DFT results

r²SCAN+rVV10 run on TiOCl (#59) (remark: doubtful: the average over energy may be far from the value at the Fermi level itself, and can even change the other way) finished: DOS within ~0.2 eV of EF = 0.513 states/eV per atom
r2SCAN meta-GGA run on CuTa (#129) finished: V/N = 14.9 A^3/atom